We ran r2SCAN+U+rVV10 shifted to the HSE06 gap on KTlVCl4 [#107] and found that its optical absorption edge at 1 μm⁻¹ (direct transitions only) is 4.00 eV, its computed offset of the absorption onset above the band gap is 0.18 eV, its optical absorption edge at 10 μm⁻¹ (direct transitions only) is 5.49 eV, its direct absorption coefficient at 589 nm is 0.00 per μm and its ideal solar cell efficiency for a 0.5 μm thick absorber with direct absorption only is 0.0 %.
When Fr2CaI2Cl2 [#139] is calculated with r2SCAN+rVV10, the Ca–Cl nearest-neighbor distance is 2.74 Å, the Ca–I nearest-neighbor distance is 3.12 Å and the Fr–Cl nearest-neighbor distance is 3.73 Å.
When Ba2Zn2SnAs4 [C2/m] is calculated with r2SCAN+rVV10, the computed band gap including spin-orbit coupling is 0.00 eV.
When Y2ScAs2 [#127] is calculated with DFT-r2SCAN, the electric field gradient Vzz at As is 1.26 ×10²¹ V/m², the asymmetry parameter η of the As EFG tensor is 0.90, the As quadrupolar coupling magnitude is 9.45 MHz and the max. NQR freq. (As) is 5.32 MHz.
We ran r2SCAN+SOC on Li2Cu2ZrSe4 [#12] and found that its energy separation of the spin-split valence bands is 0.00 meV, its coefficient α of the SOC-induced valence-band spin splitting is 0.00 eV Å, its CB spin splitting is 0.00 meV and its conduction-band spin-splitting coefficient α is 0.00 eV Å.
We ran DFT-r2SCAN on K2NiF4-type dicalcium germanate and found that its Bader volume averaged over Ca sites is 11.6 Å³, its Bader volume averaged over Ge sites is 5.7 Å³ and its Bader volume averaged over O sites is 13.1 Å³.
When VRhZn [P4/nmm] is calculated with DFT-r2SCAN, the magnetization M is 0.00 Bohr magnetons per atom.
When Y8PtTe4Se3 [#166] is calculated with r2SCAN+rVV10, the DOS(EF) (with SOC) is 0.28 per eV per atom.
We ran DFT-r2SCAN on La3IrSn [Pnma] and found that its Sn 5s orbital occupancy per atom is 1.4, its centroid of the occupied Sn 5s PDOS (EF = 0) is -6.88 eV, its Sn 5p orbital occupancy per atom is 3.0 and its centroid of the occupied Sn 5p PDOS (EF = 0) is -1.43 eV.
When CsK2HgCl5 [#71] is calculated with r2SCAN+rVV10, the K quadrupolar coupling magnitude is 1.75 MHz and the max. NQR freq. (K) is 0.885 MHz.
When MgNi(TeO3)2 [#15] is calculated with r2SCAN+U, the computed minimum direct energy gap is 3.00 eV and the computed band gap including spin-orbit coupling is 2.89 eV.
When Sc5Ni9Si7 [#174] is calculated with DFT-r2SCAN, the Ni–Si nearest-neighbor distance is 2.22 Å and the Sc–Si nearest-neighbor distance is 2.65 Å.